Simulation summary

GAM predicts that HfZr5Ga3N3 (hafnium zirconium gallium nitride) (Cm) has a mean density of states in a window of roughly ±0.4 eV centred on E_F of 0.377 states/eV per atom. PBEsol gives Cd3HgSb4As4 (R3m) a mean density of states in a window of roughly ±0.4 eV centred on E_F of 0.385 states/eV per atom. PBEsol gives V2NbRu intermetallic (P4/mmm) a mean density of states in a window of roughly ±0.4 eV centred on E_F of 0.676 states/eV per atom and a maximum phonon frequency at Γ (simulation cell) of 313.8 cm⁻¹. PBEsol predicts that FeBe3 intermetallic (P4/mmm) (remark: not the ground state) has a mean density of states in a window of roughly ±0.4 eV centred on E_F of 0.517 states/eV per atom, a maximum phonon frequency at Γ (simulation cell) of 600.4 cm⁻¹ and a highest spin magnetic moment among all atomic sites of 1.033 μB. LDA predicts that Zn5Ag3Al4 intermetallic (Cm) has a mean density of states in a window of roughly ±0.4 eV centred on E_F of 0.256 states/eV per atom. PBEsol gives LiSc3Pd4 intermetallic (Im-3m) a mean density of states in a window of roughly ±0.4 eV centred on E_F of 0.615 states/eV per atom, an arithmetic mean of the Voigt and Reuss shear moduli of 29.16 GPa, an E_Hill of 80.46 GPa, a maximum phonon frequency at Γ (simulation cell) of 339.0 cm⁻¹, a mixing energy relative to ScPd and LiPd in the Pm-3m structure of -11.88 meV/atom and a Voigt-Reuss-Hill Poisson ratio ν_VRH of 0.380. HSE06 gives Al3N2P (P3m1) a mean density of states in a window of roughly ±0.4 eV centred on E_F of 0.022 states/eV per atom, an arithmetic mean of the Voigt and Reuss shear moduli of 80.75 GPa, an E_Hill of 204.6 GPa, an elastic tensor component C11 of 259.4 GPa, an elastic tensor component C12 of 83.22 GPa and an elastic tensor component C13 of 84.39 GPa. r2SCAN predicts that Zn3Pt6CoNi2 (C2/m) (on the lattice of Mg3Pt6CoNi2) has a mean density of states in a window of roughly ±0.4 eV centred on E_F of 0.561 states/eV per atom, an electron spin polarization in an energy window around E_F of -45.53 % and a highest spin magnetic moment among all atomic sites of 2.304 μB. optB88-vdW predicts that Nb4Rh4Sn3Sb (niobium rhodium tin antimonide) (P-43m) (+1% biaxial strain parallel to (111), zero out-of-plane strain) has a mean density of states in a window of roughly ±0.4 eV centred on E_F of 0.937 states/eV per atom. rev-vdW-DF2 gives HfZr3Se6Te2 (P3m1) ((0001) plane strained biaxially by +1.5%) a mean density of states in a window of roughly ±0.4 eV centred on E_F of 0.240 states/eV per atom. HSE06 predicts that TiMoGeC3 (P3m1) ((0001) plane strained biaxially by -0.8%) has a mean density of states in a window of roughly ±0.4 eV centred on E_F of 0.105 states/eV per atom, an energy relative to the unstrained structure of 2.112 meV/atom and a ⟨σ_∥⟩ (tension positive) of -3.369 GPa. LDA predicts that BaSr3Au4Sn2 intermetallic (C2) has a mean density of states in a window of roughly ±0.4 eV centred on E_F of 0.386 states/eV per atom. optB88-vdW gives Sr7CaP4 (strontium calcium phosphide) (R3m) a mean density of states in a window of roughly ±0.4 eV centred on E_F of 0.539 states/eV per atom. r2SCAN predicts that Co3AlGa2 intermetallic (P-3m1) has a mean density of states in a window of roughly ±0.4 eV centred on E_F of 0.547 states/eV per atom and a mixing energy relative to CoAl and CoGa in the Pm-3m structure of -1.023 meV/atom. vdW-DF-cx gives HfZrPb4 intermetallic (P-1) a mean density of states in a window of roughly ±0.4 eV centred on E_F of 0.454 states/eV per atom. r2SCAN predicts that TaMo4 intermetallic (I4/mmm) has a mean density of states in a window of roughly ±0.4 eV centred on E_F of 0.461 states/eV per atom. r2SCAN gives Ti2Pd intermetallic (Fmmm) a mean density of states in a window of roughly ±0.4 eV centred on E_F of 0.696 states/eV per atom and a maximum phonon frequency at Γ (simulation cell) of 320.3 cm⁻¹. rVV10 predicts that Ge4S2Se5Te (P3m1) has a mean density of states in a window of roughly ±0.4 eV centred on E_F of 0.406 states/eV per atom. PBEsol+SOC gives LaAg2Si2 (lanthanum silver silicide) (Fmmm) a mean density of states in a window of roughly ±0.4 eV centred on E_F of 0.275 states/eV per atom. HISS gives In4Sn3Pb intermetallic (C222) a mean density of states in a window of roughly ±0.4 eV centred on E_F of 0.425 states/eV per atom and a mixing energy relative to InSn and InPb in the I41/amd structure of 1.582 meV/atom. BEEF-vdW gives Ca3YLu2Ni6 (Cmmm) a mean density of states in a window of roughly ±0.4 eV centred on E_F of 0.590 states/eV per atom. AM05 gives Ag2Sn (Cmcm) a mean density of states in a window of roughly ±0.4 eV centred on E_F of 0.297 states/eV per atom. r2SCAN+rVV10 gives La3Y2LuSb3P3 (Cm) a mean density of states in a window of roughly ±0.4 eV centred on E_F of 0.148 states/eV per atom. MS0 predicts that In2Ga5N4As3 (Cm) has a mean density of states in a window of roughly ±0.4 eV centred on E_F of 0.067 states/eV per atom.